Relaxed structures from a DFT study of an N dangling bond (backed by two Si) near the interface of nitrided SiO2 on Si(110)

They can include metastable forms and reference structures, such as a clean host or a free molecule. Learned potentials proposed many of the starting structures, and made any amorphous part.

A reaction's end (H5N8O68Si155, charge -1), relaxed in r2SCAN:
236
Lattice="10.8886 0 0 0 11.5491 0 -0.726 -0.4287 31.4864" pbc="T T T"
O 10.619 10.839 0.109
Si 1.336 7.792 0.555
Si 1.266 11.395 0.637
Si 2.521 5.657 0.699
Si 2.803 9.59 0.843
Si 7.758 1.75 0.873
Si 6.557 11.308 0.914
Si 7.979 5.494 0.974
Si 6.621 7.429 0.97
Si 7.917 9.369 0.989
Si 2.392 1.883 1.129
Si 1.109 3.842 1.11
Si 6.52 3.683 1.172
Si 10.782 7.631 2.602
Si 9.35 1.744 2.696
Si 3.817 5.692 2.75
Si 9.373 5.716 2.837
Si 9.372 9.531 2.84
Si 10.804 11.411 2.762
Si 10.605 3.74 2.933
Si 5.262 7.526 2.88
Si 3.941 9.478 2.871
Si 5.229 11.415 2.865
Si 3.825 1.781 2.973
Si 5.124 3.737 2.996
Si 1.143 7.596 4.644
Si 7.988 1.803 4.657
Si 2.475 5.662 4.691
Si 2.509 9.506 4.738
Si 6.638 11.428 4.744
Si 1.148 3.713 4.79
Si 6.632 3.745 4.783
Si 7.983 5.688 4.757
Si 6.614 7.579 4.791
Si 7.988 9.49 4.752
Si 1.128 11.424 4.772
Si 2.491 1.779 4.87
Si 9.32 1.801 6.626
Si 3.869 5.654 6.619
Si 10.687 7.588 6.614
Si 3.9 1.803 6.736
Si 5.255 3.739 6.691
Si 10.68 3.727 6.697
Si 9.336 5.66 6.682
Si 5.23 7.58 6.683
Si 3.876 9.508 6.663
Si 9.318 9.502 6.693
Si 5.258 11.423 6.674
Si 10.679 11.422 6.694
Si 2.529 1.8 8.646
Si 7.962 1.802 8.566
Si 1.165 3.725 8.601
Si 6.608 3.735 8.606
Si 2.518 5.655 8.556
Si 7.969 5.661 8.607
Si 1.159 7.583 8.555
Si 6.596 7.577 8.603
Si 2.519 9.51 8.588
Si 7.961 9.499 8.619
Si 1.155 11.43 8.612
Si 6.602 11.423 8.615
Si -0.199 -0.122 10.534
Si 9.328 1.8 10.496
Si -0.197 3.726 10.512
Si 5.239 3.733 10.516
Si 3.873 5.656 10.486
Si 9.333 5.658 10.533
Si -0.194 7.585 10.504
Si 5.233 7.583 10.516
Si 3.872 9.505 10.517
Si 9.326 9.504 10.545
Si 5.242 -0.125 10.553
Si 3.885 1.802 10.569
Si 7.958 1.794 12.416
Si 1.161 3.721 12.431
Si 6.608 3.724 12.421
Si 2.518 5.659 12.412
Si 1.156 7.586 12.443
Si 6.598 7.59 12.432
Si 2.526 9.511 12.449
Si 1.159 -0.12 12.46
Si 6.601 -0.123 12.489
Si 2.53 1.792 12.498
Si 7.957 5.665 12.455
Si 7.969 9.505 12.481
Si -0.268 3.716 14.293
Si 5.228 3.708 14.317
Si 3.917 5.656 14.304
Si -0.211 -0.12 14.371
Si 3.883 1.775 14.444
Si 9.289 1.776 14.351
Si 9.311 5.663 14.389
Si -0.205 7.588 14.381
Si 5.258 7.603 14.357
Si 3.911 9.537 14.361
Si 9.329 9.514 14.416
Si 5.295 -0.123 14.471
Si 1.11 3.732 16.153
Si 6.586 3.694 16.208
Si 2.496 5.621 16.154
Si 1.273 7.608 16.218
Si 6.684 7.63 16.237
Si 1.077 -0.136 16.336
Si 2.417 1.81 16.315
Si 7.95 1.791 16.298
Si 7.916 5.641 16.304
Si 2.546 9.567 16.262
Si 8.078 9.514 16.424
Si 6.617 -0.167 16.478
Si 3.924 5.64 17.97
Si 5.22 7.566 18.015
Si 5.227 3.718 18.094
Si -0.163 3.776 18.085
Si 9.427 5.704 18.087
Si 3.741 1.787 18.242
Si 9.321 1.875 18.2
Si 0.005 7.5 18.15
Si 3.793 9.386 18.248
Si -0.263 -0.068 18.319
Si 5.085 -0.095 18.349
Si 9.482 9.376 18.385
O 0.944 3.974 19.31
O 6.328 4.021 19.323
H 8.456 1.944 19.413
O 3.2 5.825 19.44
O 5.938 7.465 19.491
O 2.753 8.906 19.455
O 0.714 0.237 19.61
O 9.056 5.938 19.707
N 0.653 7.087 19.768
O 8.621 9.023 19.756
O 5.625 0.412 19.881
N 3.153 1.423 19.905
Si 1.848 8.071 20.538
Si 1.653 1.05 20.636
Si 10.279 6.338 20.739
Si 4.609 1.295 20.843
Si 1.04 3.914 20.934
Si 5.995 4.047 20.918
Si 3.439 5.683 21.04
O 4.95 2.85 21.129
Si 5.909 7.142 21.07
O 0.884 2.34 21.285
N 5.183 5.553 21.341
Si 8.543 8.461 21.283
O 1.097 9.241 21.382
O 2.504 4.422 21.456
O 7.42 7.325 21.535
N -0.233 4.881 21.601
O 7.331 3.573 21.719
N 2.817 7.165 21.698
O 9.835 7.571 21.706
O 1.995 0.114 21.894
O 5.135 8.307 21.897
O 8.301 9.772 22.172
O 4.654 0.657 22.318
O 8.239 0.913 22.328
Si 1.694 10.222 22.516
Si 7.801 2.429 22.801
Si 3.795 8.131 22.79
O 3.064 9.546 23.054
Si 8.038 11.03 23.129
Si 10.001 4.512 23.172
O 9.175 3.102 23.371
O 8.966 5.662 23.636
Si 5.501 0.752 23.697
O 6.472 2.101 23.736
O 0.637 10.414 23.684
O 6.525 11.038 23.717
O 0.463 4.494 24.075
O 4.215 7.572 24.252
O 9.039 10.864 24.375
O 6.731 6.837 24.492
O 4.407 0.655 24.891
Si 8.149 6.177 24.943
Si -0.35 10.634 24.917
Si 5.325 6.979 25.284
O 0.774 6.838 25.414
Si 0.908 5.203 25.454
O 9.032 7.333 25.641
O 0.043 0.431 25.725
O 4.804 5.527 25.703
O 2.378 4.653 25.851
H 7.88 5.061 25.857
O -0.215 9.325 25.866
Si -0.389 7.741 26.163
Si 4.133 -0.091 26.31
O 5.011 10.124 26.317
O -0.255 4.772 26.497
Si 3.813 4.699 26.643
O 5.574 7.736 26.701
O 2.611 10.999 26.681
O 4.625 3.307 26.851
Si -0.421 0.808 27.233
O 8.999 0.132 27.395
Si 5.658 9.171 27.441
O 4.688 0.833 27.499
O -0.464 2.389 27.482
O 7.187 9.655 27.644
O -0.323 7.468 27.753
Si -0.192 3.931 27.865
Si 4.823 2.305 28.116
O 3.56 5.347 28.108
Si 1.907 10.711 28.142
O 0.657 0.169 28.255
O 1.451 9.185 28.419
Si 8.224 10.652 28.375
O 1.273 4.15 28.484
O 9.614 4.534 28.9
O 4.852 9.181 28.867
O 6.189 2.281 28.981
Si 0.644 7.881 28.986
O 3.629 2.723 29.1
Si 2.303 5.222 29.142
O 9.352 9.736 29.076
O 1.716 6.709 29.237
O 3.029 11.025 29.274
O 7.423 -0.006 29.454
O 8.59 2.384 29.782
Si 7.246 1.52 29.984
Si 4.02 9.98 30.037
Si 9.141 3.819 30.276
N -0.166 7.981 30.513
H 2.699 1.011 30.566
Si 9.511 9.205 30.599
H 0.945 -0.302 30.688
Si 3.453 3.126 30.661
N 2.637 4.662 30.724
O 8.092 4.779 31.044
O 3.143 9.031 31.02
O 4.988 10.873 30.967
O 8.064 8.671 31.088
O -0.486 3.462 31.194
H 5.027 7.014 31.243
N 2.7 1.75 31.264
O 4.908 3.421 31.284

A reaction's end (H5N8O68Si155, charge -1), relaxed in r2SCAN:
236
Lattice="10.8886 0 0 0 11.5491 0 -0.726 -0.4287 31.4864" pbc="T T T"
Si 1.484 7.926 0.536
Si 2.529 5.697 0.682
Si 2.994 9.831 0.811
H 3.825 11.155 0.784
Si 7.723 1.742 0.866
Si 7.95 5.5 0.949
Si 6.655 7.475 0.948
Si 6.538 11.28 0.905
Si 7.972 9.414 1.039
Si 1.155 11.363 1.036
Si 2.294 1.895 1.078
Si 1.091 3.902 1.1
Si 6.486 3.675 1.166
Si -0.058 7.643 2.576
Si 9.282 1.801 2.718
Si 3.821 5.697 2.733
Si 9.362 5.745 2.813
Si 3.777 1.747 2.926
Si 10.591 3.766 2.93
Si 5.266 7.541 2.862
Si 3.91 9.464 2.929
Si 9.356 9.478 2.917
Si 5.201 11.392 2.851
Si 10.659 11.435 2.917
Si 5.085 3.719 2.987
Si 7.947 1.822 4.689
Si 2.476 5.67 4.683
Si 7.967 5.693 4.74
Si 1.12 7.586 4.657
Si 6.606 11.444 4.739
Si 1.138 3.724 4.787
Si 6.593 3.756 4.783
Si 6.593 7.581 4.79
Si 2.493 9.481 4.779
Si 7.953 9.5 4.801
Si 1.132 11.418 4.825
Si 2.479 1.788 4.855
Si 9.306 1.816 6.638
Si 3.85 5.661 6.625
Si 10.665 7.585 6.623
Si 3.883 1.81 6.731
Si 5.233 3.749 6.698
Si 10.671 3.737 6.698
Si 9.312 5.66 6.677
Si 5.213 7.584 6.687
Si 3.861 9.512 6.693
Si 9.301 9.503 6.721
Si 5.241 11.429 6.678
Si 10.654 11.429 6.721
Si 1.143 -0.112 8.628
Si 2.515 1.809 8.646
Si 7.947 1.809 8.575
Si 1.151 3.733 8.604
Si 6.591 3.74 8.61
Si 2.502 5.663 8.562
Si 7.954 5.664 8.607
Si 1.141 7.588 8.563
Si 6.581 7.58 8.607
Si 2.503 9.514 8.61
Si 7.943 9.504 8.639
Si 6.586 11.43 8.619
Si -0.213 -0.115 10.545
Si 9.315 1.807 10.504
Si -0.209 3.732 10.516
Si 5.226 3.739 10.52
Si 3.861 5.662 10.49
Si 9.319 5.662 10.534
Si -0.208 7.59 10.511
Si 5.221 7.587 10.52
Si 3.861 9.51 10.531
Si 5.229 -0.12 10.558
Si 3.873 1.807 10.569
Si 9.313 9.51 10.558
Si 7.947 1.8 12.423
Si 1.152 3.726 12.432
Si 6.598 3.729 12.423
Si 2.508 5.664 12.415
Si 1.147 7.591 12.447
Si 6.589 7.594 12.433
Si 1.151 -0.115 12.465
Si 6.591 -0.117 12.492
Si 2.521 1.798 12.499
Si 7.947 5.669 12.458
Si 2.517 9.516 12.46
Si 7.958 9.511 12.492
Si -0.275 3.721 14.293
Si 5.22 3.713 14.317
Si 3.91 5.661 14.305
Si -0.218 -0.115 14.375
Si 3.876 1.78 14.444
Si 9.282 1.781 14.355
Si 9.305 5.667 14.39
Si -0.213 7.593 14.384
Si 5.252 7.607 14.358
Si 3.905 9.541 14.367
Si 9.323 9.519 14.423
Si 5.288 -0.118 14.474
Si 1.106 3.736 16.15
Si 6.583 3.697 16.204
Si 2.49 5.625 16.153
Si 1.267 7.612 16.218
Si 6.682 7.634 16.233
Si 1.074 -0.131 16.338
Si 2.414 1.815 16.316
Si 7.947 1.795 16.302
Si 7.913 5.644 16.306
Si 2.543 9.571 16.267
Si 8.074 9.518 16.43
Si 6.614 -0.164 16.479
Si 3.923 5.645 17.963
Si 5.221 7.569 18.011
Si 5.227 3.723 18.088
Si -0.163 3.779 18.083
Si 9.424 5.707 18.089
Si 0 7.506 18.149
Si 3.742 1.792 18.241
Si 9.319 1.879 18.203
Si 3.793 9.389 18.249
Si -0.262 -0.062 18.321
Si 5.084 -0.092 18.348
Si 9.481 9.383 18.391
O 0.954 3.97 19.3
O 6.333 4.029 19.311
H 8.455 1.948 19.417
O 3.201 5.832 19.433
O 5.954 7.463 19.479
O 2.753 8.912 19.455
O 0.721 0.238 19.609
O 9.055 5.941 19.709
N 0.652 7.092 19.763
O 8.627 9.038 19.767
O 5.63 0.413 19.878
N 3.16 1.429 19.906
Si 1.848 8.073 20.535
Si 1.661 1.05 20.636
Si 10.283 6.339 20.737
Si 4.618 1.301 20.84
Si 1.053 3.913 20.925
Si 6.006 4.055 20.907
Si 3.445 5.685 21.031
O 4.966 2.855 21.122
Si 5.916 7.148 21.059
O 0.892 2.341 21.282
N 5.19 5.559 21.33
Si 8.551 8.468 21.292
O 2.518 4.418 21.445
O 1.1 9.241 21.386
O 7.423 7.336 21.536
N -0.217 4.882 21.59
O 7.347 3.588 21.703
N 2.817 7.163 21.69
O 9.841 7.57 21.707
O 2.007 0.111 21.89
O 5.132 8.315 21.873
O 8.32 9.773 22.193
O 4.665 0.667 22.317
O 8.241 0.921 22.302
Si 1.703 10.221 22.517
Si 7.817 2.44 22.78
Si 3.799 8.127 22.775
O 3.072 9.54 23.054
Si 8.053 11.05 23.126
Si 10.026 4.505 23.16
O 9.195 3.099 23.351
O 8.999 5.658 23.63
Si 5.518 0.775 23.692
O 6.49 2.122 23.721
O 0.654 10.421 23.691
O 6.541 11.06 23.719
O 0.49 4.48 24.06
O 4.227 7.54 24.222
O 9.062 10.921 24.369
O 6.743 6.788 24.451
O 4.428 0.703 24.891
Si 8.159 6.146 24.931
Si -0.338 10.638 24.92
Si 5.343 6.951 25.248
Si 0.918 5.194 25.444
O 0.768 6.828 25.402
O 4.82 5.51 25.701
O 9.021 7.3 25.659
O 0.087 0.406 25.759
O 2.388 4.651 25.848
H 7.884 5.018 25.828
O -0.242 9.308 25.84
Si -0.396 7.727 26.158
O 4.995 10.118 26.239
Si 4.163 -0.067 26.298
O -0.252 4.754 26.476
Si 3.825 4.681 26.638
O 5.619 7.739 26.638
O 2.638 11.07 26.701
O 4.631 3.283 26.844
Si -0.398 0.8 27.256
O 9.011 0.147 27.384
Si 5.661 9.179 27.365
O 4.767 0.809 27.504
O -0.443 2.382 27.491
O 7.176 9.699 27.59
O -0.306 7.471 27.749
Si -0.192 3.931 27.854
Si 4.844 2.292 28.117
O 3.581 5.319 28.107
Si 1.933 10.729 28.144
O 0.662 0.161 28.307
O 1.484 9.191 28.34
Si 8.219 10.666 28.348
O 1.271 4.156 28.474
O 4.831 9.168 28.765
O 9.596 4.537 28.869
O 6.202 2.306 28.994
Si 0.691 7.899 28.957
O 9.332 9.725 29.033
O 3.626 2.679 29.084
Si 2.311 5.22 29.128
O 1.74 6.71 29.197
O 3.018 11.007 29.323
O 7.441 0.008 29.441
O 8.606 2.386 29.801
Si 7.258 1.526 29.985
Si 4.039 9.907 29.997
Si 9.121 3.847 30.256
N -0.072 8.068 30.496
H 2.727 0.936 30.578
Si 3.39 3.091 30.636
Si 9.654 9.331 30.567
N 2.63 4.65 30.709
O 3.142 8.886 30.889
O 5.095 10.738 30.897
O 8.041 4.789 31.005
N 2.551 1.734 31.182
O -0.508 3.551 31.192
H 5.072 7.084 31.216
O 8.267 8.858 31.235
O 4.839 3.324 31.299
O -0.673 10.67 31.295

A reaction's end (H5N8O68Si155, charge -1), relaxed in r2SCAN:
236
Lattice="10.8886 0 0 0 11.5491 0 -0.726 -0.4287 31.4864" pbc="T T T"
N 3.647 2.32 0.044
H 4.06 0.61 0.336
Si 1.336 7.769 0.532
Si 2.534 5.652 0.666
H 3.97 11.5 0.729
Si 7.712 1.779 0.843
Si 2.798 9.542 0.851
Si 6.577 11.298 0.91
Si 1.264 11.391 0.935
Si 7.985 5.534 0.963
Si 6.689 7.502 0.952
Si 2.391 1.959 1.056
Si 6.498 3.739 1.102
Si 1.076 3.872 1.07
Si 7.999 9.441 1.076
Si 10.806 7.619 2.609
Si 9.305 1.788 2.675
Si 3.818 5.714 2.722
Si 9.368 5.731 2.836
Si 5.283 7.546 2.847
Si 10.747 11.442 2.849
Si 5.075 3.725 2.919
Si 10.601 3.757 2.917
Si 3.952 9.489 2.875
Si 9.402 9.504 2.925
Si 5.214 11.443 2.852
Si 3.75 1.77 2.986
Si 7.965 1.816 4.655
Si 6.588 3.749 4.728
Si 2.488 5.669 4.678
Si 7.963 5.686 4.743
Si 1.15 7.593 4.653
Si 2.514 9.503 4.739
Si 6.618 11.441 4.74
Si 1.144 3.724 4.782
Si 6.607 7.587 4.78
Si 7.976 9.505 4.799
Si 1.145 11.43 4.811
Si 2.488 1.794 4.915
Si 9.31 1.818 6.619
Si 3.868 5.658 6.615
Si 10.677 7.59 6.614
Si 5.255 3.745 6.675
Si 10.674 3.741 6.689
Si 9.316 5.664 6.673
Si 5.226 7.587 6.677
Si 3.874 9.516 6.668
Si 9.31 9.505 6.725
Si 5.253 11.433 6.68
Si 10.66 11.431 6.705
Si 3.899 1.814 6.766
Si 1.15 -0.107 8.616
Si 6.597 -0.117 8.62
Si 7.957 1.812 8.565
Si 1.157 3.735 8.598
Si 6.602 3.743 8.597
Si 2.514 5.662 8.552
Si 7.962 5.669 8.606
Si 1.151 7.587 8.554
Si 6.587 7.583 8.603
Si 2.509 9.517 8.588
Si 7.951 9.505 8.642
Si 2.523 1.812 8.665
Si -0.206 -0.113 10.536
Si 9.322 1.809 10.496
Si -0.203 3.735 10.512
Si 5.234 3.74 10.511
Si 3.866 5.662 10.486
Si 9.326 5.665 10.533
Si -0.199 7.591 10.506
Si 5.224 7.589 10.516
Si 3.865 9.513 10.517
Si 5.234 -0.117 10.556
Si 3.879 1.811 10.582
Si 9.321 9.51 10.559
Si 7.951 1.801 12.416
Si 1.155 3.728 12.431
Si 6.601 3.731 12.418
Si 2.512 5.665 12.413
Si 1.151 7.592 12.445
Si 6.591 7.597 12.431
Si 1.154 -0.113 12.461
Si 6.595 -0.116 12.492
Si 2.524 1.8 12.508
Si 7.95 5.672 12.455
Si 2.521 9.518 12.451
Si 7.962 9.512 12.491
Si -0.275 3.723 14.293
Si 5.223 3.715 14.316
Si 3.912 5.662 14.304
Si -0.217 -0.114 14.372
Si 9.282 1.782 14.352
Si 9.304 5.67 14.389
Si -0.211 7.594 14.383
Si 5.252 7.609 14.357
Si 3.905 9.543 14.363
Si 9.324 9.52 14.425
Si 5.289 -0.117 14.474
Si 3.877 1.782 14.452
Si 1.104 3.737 16.151
Si 6.58 3.699 16.208
Si 2.49 5.626 16.153
Si 1.266 7.614 16.22
Si 6.677 7.636 16.237
Si 1.072 -0.129 16.337
Si 2.412 1.816 16.322
Si 7.945 1.796 16.299
Si 7.91 5.647 16.305
Si 2.541 9.573 16.264
Si 8.072 9.519 16.432
Si 6.611 -0.163 16.481
Si 3.919 5.644 17.967
Si 5.214 7.57 18.016
Si 5.223 3.722 18.094
Si -0.168 3.781 18.083
Si 9.421 5.71 18.088
Si 3.737 1.791 18.248
Si 9.316 1.88 18.202
Si -0.003 7.508 18.152
Si -0.266 -0.062 18.322
Si 3.786 9.39 18.252
Si 5.08 -0.092 18.353
Si 9.476 9.383 18.395
O 0.947 3.971 19.302
O 6.324 4.023 19.322
H 8.45 1.95 19.413
O 3.194 5.831 19.436
O 5.941 7.465 19.486
O 2.742 8.914 19.456
O 0.714 0.237 19.61
O 9.047 5.946 19.705
N 0.645 7.093 19.767
O 8.621 9.039 19.771
O 5.623 0.412 19.884
N 3.153 1.424 19.91
Si 1.84 8.076 20.541
Si 1.653 1.05 20.638
Si 10.273 6.34 20.738
Si 4.609 1.295 20.85
Si 1.04 3.913 20.927
Si 5.991 4.05 20.918
Si 3.434 5.685 21.035
O 4.949 2.851 21.131
Si 5.906 7.146 21.066
O 0.883 2.34 21.282
N 5.178 5.557 21.336
Si 8.541 8.467 21.296
O 2.503 4.422 21.449
O 1.092 9.243 21.393
O 7.416 7.332 21.536
N -0.237 4.878 21.587
O 7.328 3.578 21.718
N 2.81 7.165 21.694
O 9.832 7.571 21.709
O 2 0.111 21.893
O 5.126 8.311 21.886
O 8.303 9.769 22.198
O 4.659 0.657 22.325
O 8.226 0.914 22.322
Si 1.695 10.224 22.525
Si 7.797 2.431 22.798
Si 3.791 8.126 22.786
O 3.063 9.541 23.06
Si 8.04 11.04 23.142
Si 10.006 4.502 23.16
O 9.177 3.096 23.361
O 8.981 5.656 23.63
Si 5.499 0.758 23.71
O 6.47 2.109 23.738
O 0.648 10.433 23.698
O 6.529 11.048 23.738
O 0.478 4.477 24.048
O 4.215 7.543 24.235
O 9.053 10.902 24.38
O 6.735 6.808 24.464
O 4.401 0.669 24.9
Si 8.15 6.156 24.934
Si -0.342 10.639 24.932
Si 5.331 6.95 25.26
Si 0.912 5.189 25.43
O 0.764 6.824 25.386
O 9.022 7.31 25.649
O 4.819 5.497 25.688
O 0.069 0.413 25.77
O 2.382 4.647 25.828
H 7.876 5.033 25.837
O -0.23 9.307 25.848
Si -0.392 7.724 26.149
Si 4.117 -0.084 26.317
O 4.95 10.101 26.281
O -0.255 4.746 26.462
Si 3.815 4.677 26.625
O 5.593 7.726 26.661
O 2.592 11.048 26.719
O 4.597 3.27 26.839
Si -0.416 0.803 27.269
O 8.995 0.132 27.384
Si 5.613 9.159 27.406
O 4.694 0.808 27.517
O -0.461 2.386 27.505
O 7.121 9.7 27.64
O -0.299 7.449 27.737
Si -0.196 3.939 27.851
Si 4.794 2.291 28.127
O 3.57 5.341 28.082
Si 1.913 10.739 28.185
O 0.638 0.171 28.328
O 1.44 9.206 28.402
Si 8.202 10.658 28.356
O 1.262 4.178 28.477
O 4.767 9.117 28.803
O 9.589 4.565 28.853
O 6.186 2.27 28.953
Si 0.673 7.88 28.959
O 9.315 9.695 29.018
O 3.616 2.729 29.115
Si 2.321 5.226 29.127
O 1.751 6.724 29.21
O 3.015 11.003 29.343
O 7.474 0.015 29.469
O 8.569 2.434 29.786
Si 7.243 1.541 29.967
Si 4.023 9.923 30.029
Si 9.113 3.881 30.24
N -0.122 8.014 30.494
Si 9.66 9.332 30.553
Si 3.507 3.149 30.692
N 2.66 4.693 30.706
O 5.175 10.648 30.895
O 8.078 4.849 31.017
O 3.113 8.992 31.017
O -0.509 3.556 31.159
O 5.021 3.572 31.154
H 5.118 7.128 31.212
O -0.588 10.667 31.224
O 8.281 8.916 31.263

A reaction's end (H5N8O68Si155, charge -1), relaxed in r2SCAN:
236
Lattice="10.8886 0 0 0 11.5491 0 -0.726 -0.4287 31.4864" pbc="T T T"
Si 1.324 7.78 0.551
Si 2.543 5.658 0.695
Si 7.714 1.77 0.902
Si 7.893 5.509 0.898
Si 6.637 7.501 0.936
Si 2.789 9.56 0.894
Si 2.235 1.918 0.989
Si 7.95 9.44 1.025
Si 6.539 11.319 0.96
Si 1.202 11.363 0.976
Si 1.033 3.908 1.08
Si 6.45 3.685 1.163
H 4.809 1.694 1.263
Si 3.97 1.744 2.616
Si 10.759 7.604 2.599
Si 9.318 1.782 2.703
Si 3.834 5.703 2.746
Si 9.307 5.708 2.785
Si 10.585 3.767 2.938
Si 5.283 7.53 2.861
Si 3.954 9.456 2.905
Si 9.352 9.492 2.897
Si 5.263 11.353 2.938
Si 10.72 11.415 2.892
Si 5.118 3.76 3.019
Si 1.131 7.579 4.646
Si 2.579 1.787 4.702
Si 7.971 1.797 4.68
Si 2.476 5.658 4.68
Si 7.976 5.678 4.748
Si 2.496 9.49 4.746
Si 1.173 3.689 4.767
Si 6.616 3.745 4.8
Si 6.612 7.572 4.792
Si 7.997 9.475 4.819
Si 6.652 11.399 4.805
Si 1.182 11.452 4.808
Si 9.327 1.803 6.629
Si 3.869 5.645 6.614
Si 10.692 7.572 6.627
Si 3.875 1.8 6.668
Si 5.245 3.723 6.701
Si 10.698 3.721 6.672
Si 9.338 5.647 6.671
Si 5.227 7.572 6.683
Si 3.875 9.499 6.666
Si 9.342 9.49 6.731
Si 5.244 11.425 6.696
Si 10.686 11.423 6.694
Si 1.165 -0.115 8.609
Si 2.543 1.8 8.612
Si 7.963 1.8 8.568
Si 1.168 3.717 8.588
Si 6.604 3.728 8.61
Si 2.523 5.646 8.556
Si 7.969 5.653 8.597
Si 1.167 7.572 8.561
Si 6.598 7.572 8.603
Si 2.518 9.504 8.59
Si 7.958 9.497 8.634
Si 6.597 11.424 8.627
Si -0.195 -0.122 10.529
Si 9.33 1.798 10.497
Si -0.193 3.722 10.503
Si 5.242 3.727 10.52
Si 3.877 5.65 10.486
Si 9.333 5.652 10.525
Si -0.194 7.58 10.504
Si 5.233 7.579 10.515
Si 3.875 9.503 10.518
Si 5.241 -0.124 10.563
Si 3.883 1.8 10.553
Si 9.328 9.503 10.552
Si 7.96 1.793 12.418
Si 1.163 3.719 12.425
Si 6.61 3.722 12.424
Si 2.519 5.657 12.41
Si 1.158 7.585 12.443
Si 6.602 7.589 12.429
Si 2.528 9.511 12.45
Si 1.162 -0.12 12.456
Si 6.603 -0.122 12.495
Si 2.534 1.791 12.489
Si 7.959 5.663 12.45
Si 7.971 9.505 12.487
Si -0.265 3.717 14.289
Si 5.229 3.709 14.319
Si 3.919 5.658 14.303
Si -0.209 -0.119 14.369
Si 3.883 1.777 14.44
Si 9.291 1.778 14.353
Si 9.313 5.664 14.385
Si -0.204 7.59 14.381
Si 5.26 7.604 14.355
Si 3.913 9.538 14.361
Si 9.331 9.515 14.421
Si 5.296 -0.121 14.475
Si 1.112 3.735 16.15
Si 6.587 3.698 16.209
Si 2.497 5.624 16.153
Si 1.274 7.612 16.218
Si 6.684 7.633 16.236
Si 1.08 -0.132 16.335
Si 2.42 1.814 16.315
Si 7.952 1.795 16.299
Si 7.918 5.645 16.302
Si 2.549 9.57 16.264
Si 8.078 9.518 16.428
Si 6.618 -0.163 16.483
Si 3.924 5.646 17.97
Si 5.221 7.571 18.015
Si 5.229 3.724 18.094
Si -0.161 3.783 18.081
Si 9.428 5.712 18.084
Si 3.744 1.792 18.244
Si 9.324 1.881 18.201
Si 0.006 7.51 18.15
Si -0.26 -0.062 18.318
Si 3.793 9.392 18.253
Si 5.087 -0.09 18.354
Si 9.482 9.384 18.389
O 0.95 3.981 19.304
O 6.328 4.026 19.325
H 8.46 1.95 19.415
O 3.202 5.837 19.441
O 5.945 7.467 19.489
O 2.753 8.919 19.463
O 0.718 0.24 19.61
O 9.053 5.952 19.703
N 0.652 7.099 19.77
O 8.624 9.037 19.765
O 5.627 0.415 19.888
N 3.157 1.431 19.909
Si 1.847 8.081 20.543
Si 1.656 1.057 20.635
Si 10.277 6.347 20.736
Si 4.612 1.301 20.848
Si 1.042 3.921 20.928
Si 5.996 4.053 20.92
Si 3.439 5.691 21.04
O 4.954 2.855 21.137
Si 5.911 7.148 21.067
O 0.885 2.348 21.281
N 5.184 5.56 21.343
Si 8.542 8.468 21.29
O 1.096 9.248 21.396
O 2.504 4.43 21.455
O 7.42 7.331 21.539
N -0.236 4.887 21.59
O 7.335 3.58 21.718
N 2.818 7.173 21.702
O 9.835 7.576 21.71
O 2 0.122 21.894
O 5.136 8.316 21.89
O 8.296 9.773 22.187
O 4.661 0.664 22.326
O 8.24 0.916 22.336
Si 1.7 10.233 22.522
Si 7.806 2.437 22.799
Si 3.8 8.14 22.789
O 3.07 9.555 23.057
Si 8.041 11.036 23.141
Si 10.008 4.513 23.161
O 9.182 3.105 23.366
O 8.979 5.663 23.644
Si 5.507 0.768 23.704
O 6.479 2.116 23.739
O 0.655 10.442 23.7
O 6.53 11.053 23.74
O 0.486 4.484 24.043
O 4.227 7.582 24.25
O 9.049 10.868 24.383
O 6.746 6.851 24.517
O 4.415 0.688 24.903
Si -0.343 10.629 24.929
Si 8.158 6.168 24.953
Si 5.328 6.988 25.289
Si 0.925 5.18 25.429
O 0.798 6.818 25.398
O 4.804 5.531 25.692
O 9.051 7.307 25.666
O 0.04 0.409 25.771
O 2.388 4.616 25.84
H 7.874 5.043 25.851
O -0.202 9.303 25.852
Si -0.361 7.719 26.155
Si 4.134 -0.054 26.32
O 4.927 10.109 26.306
O -0.261 4.749 26.446
Si 3.827 4.681 26.627
O 5.552 7.744 26.714
O 2.597 11.113 26.719
O 4.67 3.305 26.836
Si -0.446 0.812 27.264
O 8.96 0.162 27.406
Si 5.597 9.187 27.443
O 4.757 0.827 27.512
O -0.457 2.394 27.496
O -0.264 7.445 27.745
O 7.112 9.712 27.651
Si -0.225 3.952 27.84
Si 4.863 2.314 28.114
O 3.56 5.329 28.087
Si 1.889 10.758 28.155
O 0.606 0.168 28.32
O 1.462 9.219 28.386
Si 8.187 10.67 28.377
O 1.219 4.229 28.487
O 9.522 4.545 28.814
O 4.78 9.207 28.866
O 6.213 2.306 29.005
Si 0.695 7.898 28.968
O 9.313 9.707 29.016
O 3.632 2.725 29.051
Si 2.305 5.253 29.126
O 1.801 6.769 29.231
O 2.97 11.058 29.334
O 7.441 0.005 29.501
O 8.609 2.393 29.851
Si 7.253 1.534 30.025
Si 3.981 9.998 30.064
Si 9.07 3.896 30.229
H 2.513 1.019 30.389
N -0.116 8.014 30.491
Si 9.637 9.306 30.549
Si 3.336 3.096 30.602
N 2.63 4.681 30.7
O 7.964 4.838 30.935
N 2.321 1.808 30.997
O 3.068 9.064 31.031
O 4.974 10.841 31.003
O -0.55 3.725 31.181
H 5.022 7.135 31.225
O 8.252 8.864 31.225
O 4.761 3.273 31.321
O -0.628 10.628 31.253
